(10-10) SnPd6La2 surface [No. 164], 9.9 Å thick film by r2SCAN → average nearest-neighbor distance ⟨d_NN⟩ 2.694 Å, film thickness measured between the outermost atomic centers 8.155 Å, shortest nearest-neighbor distance 2.571 Å
Cr3Si-type PtNb3, W_{Pt} defect, 1/8 substitution by rev-vdW-DF2 (remark: doubtful: it includes the strain energy of another functional's geometry) → substitution energy 1.23 eV
GaAgMg2SeS3 [No. 8] by TASK → median ħω of optical transitions 8.168 eV
Zn2Pd5Si [No. 55] by PBEsol → E_f -0.62 eV atom⁻¹
(101) Sc2Sr2BaO6 surface [No. 139], 8.0 Å thick film by r2SCAN+D3(BJ)-ATM → calculated direct gap E_g,dir 3.291 eV
MoVSb4 [No. 8], W_{Mo} defect, 1/6 substitution by r2SCAN → substitution energy 0.73 eV
Al3Dy, (111)-oriented slab, ~7 Å thick, outermost Dy replaced by Li by PBEsol → density of electronic states g(E) within roughly 0.2 eV on either side of the Fermi level 0.885 states/eV per atom, largest on-site spin moment 4.709 Bohr magnetons
TiCa6O8 [No. 225], N_{O} defect (5-fold site), doped with 6.25% nitrogen by r2SCAN → total magnetization of the cell 0.999 Bohr magnetons
(11-20) CoPtGe surface [No. 156], 4.0 Å thick film by r2SCAN → magnetic moment per atom 0.70 μB per atom
In8TeS2Se5 [No. 156] by HSE06+D3(BJ) → calculated maximum gap around the Fermi energy 0.949 eV, calculated HOMO-LUMO gap 0.949 eV
PtNi2Sn4 [R-3m] by PBEsol (remark: without LO-TO splitting) → highest-frequency Γ mode without LO–TO splitting 209 cm-1
Ru3Sr2O8 [No. 12] by LDA → density of electronic states g(E) within roughly 0.4 eV on either side of the Fermi level 0.802 states/eV per atom, spin polarization near the Fermi level -8.69 %, largest on-site spin moment 0.794 Bohr magnetons
CuIr3 [No. 123], Cu_{Ir}^× defect (next to 12 Ir), supercell size: 32 atoms, chemical potential limit: Cu-rich by mBEEF (remark: doubtful: it includes the strain energy of another functional's geometry) → defect formation energy 1.17 eV
(010) In3BiS6 surface [No. 11], 7.7 Å thick film by LDA → calculated direct gap E_g,dir 1.181 eV
ZnCd5S5Te [No. 8] by PBEsol → compression modulus 58 GPa
SrRh2Ga2 [Cmme], Si substituting for Ga (4-fold site), 1 in 12 by r2SCAN+D3(BJ)-ATM → substitution energy -0.29 eV
Mg4STe3 [No. 31], Sb_{S} defect, 1/4 substitution by HSE06 (remark: doubtful: it includes the strain energy of another functional's geometry) → substitution energy 3.61 eV
CdI2-type titanium(IV) telluride, Bi_{Te} defect, 1/18 substitution by rev-vdW-DF2 → density of electronic states g(E) within roughly 0.4 eV on either side of the Fermi level 0.553 states/eV per atom
(110) MoHfSi4 surface [No. 123], 9.1 Å thick film by r2SCAN → E_vac − E_F 4.17 eV
(100) Pt2Co5 surface [No. 12], 8.0 Å thick film by PBEsol → density of electronic states g(E) within roughly 0.2 eV on either side of the Fermi level 1.160 states/eV per atom, largest on-site spin moment 2.006 Bohr magnetons
iron orthovanadate (FeVO4) [No. 30], Pb_{Fe} defect, 1/4 substitution by PBEsol (remark: not the ground state) → density of electronic states g(E) within roughly 0.4 eV on either side of the Fermi level 0.364 states/eV per atom, spin polarization near the Fermi level -73.83 %, total magnetization of the cell 14.02 Bohr magnetons, largest on-site spin moment 3.701 Bohr magnetons
Al3GaIn3N7 [No. 8], N_{i}^× defect, simulation box of 42 atoms by HISS → calculated maximum gap around the Fermi energy 2.219 eV, calculated HOMO-LUMO gap 2.219 eV, total magnetization of the cell 1 Bohr magnetons, largest on-site spin moment 0.258 Bohr magnetons
In11Ti5 [No. 99] by LDA → density of electronic states g(E) within roughly 0.4 eV on either side of the Fermi level 0.599 states/eV per atom
SnSi7C2 [No. 8] by GFN1-xTB (tight binding) → density of electronic states g(E) within roughly 0.4 eV on either side of the Fermi level 0.101 states/eV per atom
Y3Ca, (0001)-oriented slab, ~11 Å slab cut parallel to {0001} of the hexagonal parent structure, with La occupying the outermost Ca sites by r2SCAN → E_vac − E_F 3.40 eV
MgBaS2 [No. 62] by HSE06 → average volume per atom 26.3 A^3/atom
Sr2CaTaO6 [P21/c], Ba substituting for Ca, 1 in 4 by r2SCAN → density of electronic states g(E) within roughly 0.4 eV on either side of the Fermi level 0.799 states/eV per atom
(11-20) AlB3N4 surface [No. 160], 5.4 Å thick film by PET-MAD-S 1.6 (machine-learned potential) → surface formation energy 0.35 J/m^2
Ca6Sn2O [Fm-3m], neutral Sn vacancy, 36-atom cell, from the pure elements by LDA (remark: doubtful: it includes the strain energy of another functional's geometry) → defect formation energy 3.77 eV
InPd7Sb2 [No. 139], V_{Pd}^× defect (8-fold site), 30-atom host supercell, chemical potentials taken from the elemental phases by PET-OMat-S (machine-learned potential) → defect formation energy 0.89 eV
(10-10) MoTa6 surface [No. 148], 10.5 Å thick film by r2SCAN → density of electronic states g(E) within roughly 0.2 eV on either side of the Fermi level 1.094 states/eV per atom
Ga3Al3Sb2PAs3 [Cm], (010) surface, 18.4 Å film by HSE06 → surface formation energy 0.63 J/m^2